First-principles data

Pb3C2Ge (Cmc21), at 8 GPa
functional: PBEsol
volume: 20 Å³/atom